First-principles data

According to DFT-r2SCAN, orthorhombic Zr5In2Ge2 (space group Cmce, #64) has a real part of the relative permittivity at 633 nm of 4.2 and an imaginary permittivity ε″ at 633 nm of 19.

According to DFT-r2SCAN, tetragonal RhPd3Pt4 (space group I4/mmm, #139) has a real part of the relative permittivity at 633 nm of -24 and an imaginary permittivity ε″ at 633 nm of 23.

According to DFT-r2SCAN, rhombohedral LaMg2Au2Zn2 (space group R-3m, #166) has a real part of the relative permittivity at 633 nm of -6.0 and an imaginary permittivity ε″ at 633 nm of 12.

At the DFT-r2SCAN level, Pd2AuSe3 (space group P-3m1) shows a real part of the relative permittivity at 633 nm of -2.2 and an imaginary permittivity ε″ at 633 nm of 31.

According to DFT-r2SCAN, rhombohedral LaPt2In (space group R-3m, #166) has a real part of the relative permittivity at 633 nm of -2.5 and an imaginary permittivity ε″ at 633 nm of 11.

At the DFT-r2SCAN level, tetragonal Ca2Rh3ZnGe4 (space group P-4m2, #115) shows a real part of the relative permittivity at 633 nm of -7.6 and an imaginary permittivity ε″ at 633 nm of 8.4.

According to DFT-r2SCAN, monoclinic NaRuO2 (space group C2/m, #12) has a real part of the relative permittivity at 633 nm of 3.1 and an imaginary permittivity ε″ at 633 nm of 0.34.

According to r²SCAN+rVV10, rhombohedral La2AsS (space group R-3m, #166) has a real part of the relative permittivity at 633 nm of 5.5 and an imaginary permittivity ε″ at 633 nm of 1.3.

According to DFT-r2SCAN, MgZn6Ga2 (space group Immm) has a real part of the relative permittivity at 633 nm of -41 and an imaginary permittivity ε″ at 633 nm of 25.

According to DFT-r2SCAN, Zn3GaAl (space group P63mc) has a real part of the relative permittivity at 633 nm of -53 and an imaginary permittivity ε″ at 633 nm of 19.

According to DFT-r2SCAN, rhombohedral Ca3Au2Ga7 (space group R-3m, #166) has a real part of the relative permittivity at 633 nm of -13 and an imaginary permittivity ε″ at 633 nm of 23.

At the DFT-r2SCAN level, cubic BaPd4Sn12 (space group Im-3, #204) shows a real part of the relative permittivity at 633 nm of -7.9 and an imaginary permittivity ε″ at 633 nm of 25.